First-principles data

a collision-limit estimate on PBE0-D3(BJ) run on gas-phase reaction PH → P + H (remark: not checked against measurements) finished: log10 of an upper bound on the high-pressure rate constant in s⁻¹ (200 °C) = -18.3, log10 of an upper bound on the high-pressure rate constant in s⁻¹ (300 °C) = -12.5, log10 of an upper bound on the high-pressure rate constant in s⁻¹ (400 °C) = -8.4
r²SCAN+rVV10 run on Mo(NtBu)2(NMe2)2 adsorbed on α-cristobalite SiO2(101) with 2.4 OSiMe3 and 2.4 OH per nm², intact molecule, surface coverage 0.61 nm^-2 (remark: one of several forms of this termination) finished: deformation energy of the surface = 0.17 eV, deformation energy of the adsorbate = 0.07 eV, interaction energy of the deformed adsorbate and surface = -1.06 eV, nonlocal dispersion term of the adsorption energy = -0.79 eV
r²SCAN run on amorphous oxide with a metal composition of In:Ga:Zn = 2:1:2, Zn atom (bonded to 4 O; 3.32 Å from the defect) at an O vacancy holding one H (charge +1; as H on metal; the missing O was bonded to 2 In and 2 Zn; nearest metals Zn at 1.8 Å, Zn at 1.9 Å, In at 2.2 Å, In at 2.6 Å and Ga at 3.4 Å) (remark: not checked against measurements; a learned potential made the glass; without the cell's charged background, about 0.2 eV higher per unit of positive charge; with the core hole its sign may differ) finished: initial-state Zn 1s binding-energy shift (relative to its element's mean in the defect-free film) = 0.12 eV, initial-state Zn 1s binding-energy shift (relative to the same atom without the defect) = -0.02 eV
ωB97X-D3(BJ) run on gaseous MoCp2(OH)2, name: bis(cyclopentadienyl)dihydroxomolybdenum finished: Hirshfeld charge on the Mo atom = 0.60 e, Hirshfeld charge on each cyclopentadienyl ligand = -0.01 e, least positive Hirshfeld charge on one hydroxo ligand = -0.30 e, most positive Hirshfeld charge on one hydroxo ligand = -0.29 e
r²SCAN on r²SCAN+rVV10 geometries run on free-standing (-111) slab of monoclinic (P21/c) HfO2 with 6 cation layers, bare, doped with 1 Ce for Hf per 44 Å² cell, dopants in the outermost cation layer (remark: the same calculation in r2SCAN+rVV10 missed its lab check) finished: segregation energy from the film's middle (negative if favorable) = -1.218 eV per Ce
r²SCAN+rVV10//rev-vdW-DF2 run on Al(C2H5)Cl2* → Al(C2H5)Cl* + Cl* on the Al-terminated θ-CuAl2(001) surface (remark: the same calculation in rev-vdW-DF2 missed its lab check) finished: activation barrier from the adsorbed reactant = 0.44 eV, energy of the transition state relative to the gas-phase reactant = -1.37 eV
HSE06 on r²SCAN+rVV10 geometries run on non-polar orthorhombic (Pbcn) Hf0.5Zr0.5O2 with Ti on 6.25% of the cation sites, clamped to the polar phase's (001) plane at -3% biaxial strain, in its own lowest orientation, one quasi-random Hf15Zr15Ti2O64 cell (remark: not checked against measurements) finished: energy relative to the polar Pca21 film = -76.9 meV per formula unit
r²SCAN+rVV10//rev-vdW-DF2 run on star-C4 adsorbed on Rh(211), star-C4: three bare carbon atoms around a fourth (remark: the same calculation in rev-vdW-DF2 missed its lab check; the slab's lower magnetic state isn't used) finished: formation energy (against CH4(g) and H2(g)) = 6.96 eV
transition-state theory on rev-vdW-DF2//r²SCAN+rVV10 run on bare Pt(111), reaction [C4H9S]* + MoO2Cl2 → Cl* + [C4H9S]MoO2Cl at a full inhibitor layer of butanethiol (bound by BuSH → C4H9S* + ½ H2; 5.4 per nm²), 1.67 nm² cell, gas at 10 Pa (remark: not checked against measurements; from a constrained structure, not a true saddle; the top may be a constrained point on the way into the layer; with estimated vibrations) finished: Arrhenius activation energy of the reaction from the adsorbed state (400 °C) = 2.08 eV, log10 of the rate constant of the reaction from the adsorbed state in s⁻¹ (400 °C) = -3.4, log10 of the reaction probability per collision (400 °C) = -17.1
GGA-PBEsol run on (2×1)-reconstructed Si(100) surface with each dimer atom capped by a single H, band of the antisymmetric Si-Cl stretch of Cl bonded to Si (2 modes per cell) at the reacting site after the step Si-H* + SiCl4 → Si-SiCl3* + HCl, supercell cross-section 1.2 nm² (remark: the product may have lower forms) finished: mean length of the stretching bonds = 2.054 Å
HSE06 (relaxed in HSE06) run on H2_i molecule in a-In-Ga-Zn-O at an In:Ga:Zn atomic ratio of 3:1:2, ε_F at the CBM, chemical potential taken from H2 gas (remark: a learned potential made the glass; not checked against measurements) finished: standard deviation over sites beside voids of the formation energy (charge 0, where H2 stays whole) = 0.17 eV
PBEsol ΔSCF on r²SCAN+rVV10 geometries run on pristine Ir(111), surface Ir atom (bonded to 9 Ir, and to Cl of the adsorbate; level with the adsorbate-free surface's top heavy atom; one of 4 alike) beside reacted GaCl3 (split into Cl2Ga (on Ir) and Cl (on Ir)), 0.98 nm⁻² coverage (remark: its lab check passed, but had no case like this; other products may be lower) finished: core-level Ir 4f7/2 binding energy (from the Fermi level, calibrated to one measured line) = 60.49 eV, core-level Ir 4f7/2 binding-energy shift (relative to the substrate's own line) = -0.32 eV